| crystal | system | method | length of the new copper–carbon bond in the first reaction product [angstrom] | BO_Mayer(Cu–C) of the new bond in product 1 | Hirshfeld charge of Cu in the first product [e] | Al-O distance (new bond, second product) [angstrom] | Mayer bond order between the newly bonded Al and O atoms in the second product | Al Hirshfeld charge (product 2) [e] |
|---|---|---|---|---|---|---|---|---|
| gas-phase ligand exchange Cu(acac)2 + Al(CH3)3 → Cu(acac)(CH3) + Al(acac)(CH3)2 | acac: acetylacetonate | ωB97X-D3(BJ) | 1.92 | 1.05 | 0.59 | 1.85 | 1.34 | 0.50 |